Crystal & Space group & Case & Functional & Remark & Result & experiment \\
\hline
2H-WS2 & No. 194 & - & r2SCAN+rVV10, quasi-harmonic to first order & - & mean linear thermal expansion at 300 K by r2SCAN 6.2 10⁻⁶/K; mean linear thermal expansion from 300 to 1000 K by r2SCAN 6.7 10⁻⁶/K; mean Grüneisen parameter at 300 K by r2SCAN 0.33; thermal pressure coefficient at 300 K by r2SCAN 0.63 MPa/K; thermal expansion along a at 300 K by r2SCAN 5.5 10⁻⁶/K; thermal expansion along b at 300 K by r2SCAN 5.5 10⁻⁶/K & - \\
monoclinic MgBeGeSiN4 & No. 7 & - & r²SCAN & - & energy of formation -1.03 eV per atom & - \\
CsB2PO6 & Pna21 & no spin & r²SCAN & - & calculated least direct gap 5.71 eV & - \\
monoclinic BPON2 & No. 9 & - & G0W0 from r2SCAN & - & calculated least direct gap by G0W0 with spin-orbit coupling 8.34 eV; calculated excess of the least direct gap over the band gap by G0W0 with spin-orbit coupling 0.06 eV & - \\
tetragonal MgFeScO4 & No. 91 & gap: HSE06, wavelength: 193, thickness: 500 & r2SCAN+U with independent particles and HSE06's gap, where absorption reaches 1 per μm & - & photon energy at which absorption reaches 1 per μm 4.39 eV & - \\
trigonal Te3S & No. 152 & temperature: 300, bands: hse06, carriers: electrons, doping: 19 & perturbation theory (r2SCAN) & - & electronic permittivity, as AMSET was given it 17.4 & - \\
rhombohedral Cr2ZrVO6 & No. 146 & - & HSE & - & calculated least direct gap 2.43 eV & - \\
monoclinic Fe2Ga5Al & No. 4 & - & r²SCAN & - & shear modulus 76 GPa; Young's modulus 186 GPa & - \\
triclinic WMoS8 & No. 1 & - & r2SCAN, of the electrons alone, at long wavelengths & - & birefringence 0.851; refractive index 2.645 & - \\
monoclinic RbIrNbO6 & No. 3 & - & r²SCAN & the magnetic order is undecided & net moment 0.17 μB per atom & - \\
monoclinic SrSc2Se4 & No. 10 & - & r2SCAN+rVV10 & - & energy of formation -2.08 eV per atom & - \\
CsGe2Cl5 & Pmn21 & (120) surface & r2SCAN+rVV10 & - & surface energy 0.16 J/m² & - \\
YPt2B2C & I4/mmm & - & isotropic Eliashberg theory in PBEsol & - & superconducting temperature by isotropic Eliashberg theory 16.0 K & superconducting temperature = 10 K (LuNi2B2C type) \\
AlBP2 & I-42d & - & HSE & - & calculated band gap 1.50 eV & - \\
tetragonal Ba4PtP2 & No. 122 & temperature: 300 & Boltzmann equation in r2SCAN+rVV10 & - & mean lattice thermal conductivity at 300 K by the Boltzmann equation in r2SCAN 1.16 W/(m K); lattice thermal conductivity in its worst direction at 300 K by the Boltzmann equation in r2SCAN 1.12 W/(m K); ratio of the best direction's lattice thermal conductivity to the worst's at 300 K by the Boltzmann equation in r2SCAN 1.11; mean width of the phonons, as a share of their frequency, at 300 K by the Boltzmann equation in r2SCAN 2.37 %; share of the lattice thermal conductivity that is tunnelling between modes at 300 K by the Boltzmann equation in r2SCAN 12.82 % & - \\
orthorhombic CsGaBi2Sb2 & No. 62 & - & r2SCAN+rVV10 & - & net moment 0.00 μB per atom & - \\
orthorhombic Ca2Ga2O5 & No. 61 & - & HSE & - & energy of formation -2.48 eV per atom & - \\
monoclinic NiPt3Si4 & No. 11 & - & r2SCAN, for the best-conducting or the mean polarisation & above a zero of ε1 at 1.26 eV that is too damped to count & energy of the lowest plasmon for the best-conducting or the mean polarisation 20.77 eV & - \\
monoclinic ZnAlNOF6(20-1) surface & No. 12 & - & r²SCAN & may be polar & surface energy 0.90 J/m² & - \\
SrAlSiN3 & Cc & - & r2SCAN+rVV10 & - & change of the mean refractive index with pressure -0.41 10⁻³ per GPa; largest stress-optic coefficient 3.65 per TPa; largest acousto-optic figure of merit for longitudinal sound 0.41 10⁻¹⁵ s³/kg; largest Brillouin figure n⁷p²/ρv 48.0 10⁻⁹ m² s/kg & - \\
Al2SiO5 & Cmc21 & - & r²SCAN & - & bulk modulus 93 GPa & Al2SiO5 (sillimanite, Pnma): bulk modulus = 170.8 GPa (single crystal, 298 K, adiabatic) \\
Cs2LaReN4 & P21 & - & r²SCAN & - & net moment 0.00 μB per atom & - \\
ReRuOsB6 & Amm2 & (011) surface & r²SCAN & - & surface energy 3.15 J/m² & - \\
rhombohedral LiScTi2O6 & No. 146 & - & r²SCAN & - & density 3.88 g/cm³; energy above competing phases 30 meV/atom; cohesive energy 6.50 eV/atom & - \\